Computed values

[r2SCAN+rVV10] uncovered (0001) face of cobalt, surface Co atom (bonded to 9 Co, and to Si and I of the adsorbate; 0.1 Å above the adsorbate-free surface's top heavy atom; one of 2 alike) beside reacted SiI4 (split into Si (on Co) and 4 × I (on Co)), adsorption density 1.19 nm⁻² (remark: other products may be lower): length of the shortest cobalt–cobalt bond = 2.45 Å, longest Co-Co bond distance = 2.50 Å, r(Co_surf–Si_ads) = 2.34 Å, r(Co_surf–I_ads) = 2.74 Å